According to DFT (r2SCAN), gamma-Ca2SiO4 in Pnma (temperature: 600) has a κL along the highest-κ direction at 600 K (r2SCAN, BTE) of 4.60 W/(m·K), an isotope-pure κph at T = 600 K, averaged over directions (BTE, r2SCAN) of 3.89 W/(m·K), a Γ_4ph/Γ_total of heat-carrying phonons at 600 K (r2SCAN, BTE) of 10.0 %, a thermal-conductivity-weighted median phonon mean free path at 600 K from r2SCAN BTE calculations of 13.1 nm, a κph,a (600 K, r2SCAN BTE) of 4.60 W/(m·K) and a b-axis κl at T = 600 K obtained by solving the BTE with the r²SCAN functional of 2.83 W/(m·K).

According to DFT (r2SCAN), Zn2SiS2 in R3m (temperature: 600) has a κL along the highest-κ direction at 600 K (r2SCAN, BTE) of 9.92 W/(m·K), an isotope-pure κph at T = 600 K, averaged over directions (BTE, r2SCAN) of 9.40 W/(m·K), a Γ_4ph/Γ_total of heat-carrying phonons at 600 K (r2SCAN, BTE) of 20.3 %, a thermal-conductivity-weighted median phonon mean free path at 600 K from r2SCAN BTE calculations of 109.6 nm, a κph,a (600 K, r2SCAN BTE) of 9.92 W/(m·K) and a b-axis κl at T = 600 K obtained by solving the BTE with the r²SCAN functional of 9.92 W/(m·K).

At the DFT (r2SCAN) level, rutile-type SiO₂ (temperature: 600) shows a κL along the highest-κ direction at 600 K (r2SCAN, BTE) of 50.95 W/(m·K), an isotope-pure κph at T = 600 K, averaged over directions (BTE, r2SCAN) of 35.14 W/(m·K), a Γ_4ph/Γ_total of heat-carrying phonons at 600 K (r2SCAN, BTE) of 6.0 %, a thermal-conductivity-weighted median phonon mean free path at 600 K from r2SCAN BTE calculations of 14.0 nm, a κph,a (600 K, r2SCAN BTE) of 26.75 W/(m·K) and a b-axis κl at T = 600 K obtained by solving the BTE with the r²SCAN functional of 26.75 W/(m·K).

According to DFT (r2SCAN), Ba₂La₂Nd₂Mg₃HfTa₂O₁₈ in P2₁/c, No. 14 has a κL along the highest-κ direction at 600 K (r2SCAN, BTE) of 1.45 W/(m·K).

At the DFT (r2SCAN) level, Be₃SiP₂Se₂ in P-4m2, No. 115 (temperature: 600, grain: 20) shows a κL along the highest-κ direction at 600 K (r2SCAN, BTE) of 35.15 W/(m·K), an isotope-pure κph at T = 600 K, averaged over directions (BTE, r2SCAN) of 32.88 W/(m·K), a Γ_4ph/Γ_total of heat-carrying phonons at 600 K (r2SCAN, BTE) of 12.5 %, a thermal-conductivity-weighted median phonon mean free path at 600 K from r2SCAN BTE calculations of 56.5 nm, a κph,a (600 K, r2SCAN BTE) of 35.15 W/(m·K) and a b-axis κl at T = 600 K obtained by solving the BTE with the r²SCAN functional of 35.15 W/(m·K).

At the DFT (r2SCAN) level, AcTaO₄ in P2₁/c, No. 14 (temperature: 600) shows a κL along the highest-κ direction at 600 K (r2SCAN, BTE) of 1.14 W/(m·K), an isotope-pure κph at T = 600 K, averaged over directions (BTE, r2SCAN) of 1.05 W/(m·K), a Γ_4ph/Γ_total of heat-carrying phonons at 600 K (r2SCAN, BTE) of 22.0 %, a thermal-conductivity-weighted median phonon mean free path at 600 K from r2SCAN BTE calculations of 1.9 nm, a κph,a (600 K, r2SCAN BTE) of 0.91 W/(m·K) and a b-axis κl at T = 600 K obtained by solving the BTE with the r²SCAN functional of 1.14 W/(m·K).

According to DFT (r2SCAN), rhombohedral LaAlO₃ (temperature: 600) has a κL along the highest-κ direction at 600 K (r2SCAN, BTE) of 6.04 W/(m·K), an isotope-pure κph at T = 600 K, averaged over directions (BTE, r2SCAN) of 5.51 W/(m·K), a Γ_4ph/Γ_total of heat-carrying phonons at 600 K (r2SCAN, BTE) of 16.0 %, a thermal-conductivity-weighted median phonon mean free path at 600 K from r2SCAN BTE calculations of 1.7 nm, a κph,a (600 K, r2SCAN BTE) of 5.24 W/(m·K) and a b-axis κl at T = 600 K obtained by solving the BTE with the r²SCAN functional of 5.24 W/(m·K).

At the DFT (r2SCAN) level, α-Al2O3 in R-3c (temperature: 600) shows a κL along the highest-κ direction at 600 K (r2SCAN, BTE) of 16.61 W/(m·K), an isotope-pure κph at T = 600 K, averaged over directions (BTE, r2SCAN) of 15.86 W/(m·K), a Γ_4ph/Γ_total of heat-carrying phonons at 600 K (r2SCAN, BTE) of 7.0 %, a thermal-conductivity-weighted median phonon mean free path at 600 K from r2SCAN BTE calculations of 15.2 nm, a κph,a (600 K, r2SCAN BTE) of 15.47 W/(m·K) and a b-axis κl at T = 600 K obtained by solving the BTE with the r²SCAN functional of 15.47 W/(m·K).